1. aluminium nitride, Ru_i center, defects of charge +2, no scattering by free electrons or holes, mean over crystal directions: HSE06 (partly with r2SCAN force constants) + T-matrix and Boltzmann transport (remark: the same calculation in r2SCAN missed its lab check on dopants that give free carriers; the defect's scattering is probably a little low) defect concentration for a 10% reduction in lattice thermal conductivity at room temperature 3.6e+18 cm⁻³, defect concentration for a 50% reduction in lattice thermal conductivity at room temperature 4.4e+19 cm⁻³
2. zinc-blende GeSi (F-43m), Mg on Si's site, ordered model, neutral, 2 unpaired electrons: HSE06 (partly with r2SCAN force constants) + T-matrix and Boltzmann transport (remark: the same calculation in r2SCAN missed its lab check; leaves out scattering by the defect's spin or reorientation; the change in the bonds probably reaches beyond the atoms calculated; rough, as its electronic state depends on the k-points; the real, disordered material conducts heat much less well) defect concentration for a 10% reduction in lattice thermal conductivity at room temperature 1.6e+18 cm⁻³, defect concentration for a 50% reduction in lattice thermal conductivity at room temperature 3.2e+19 cm⁻³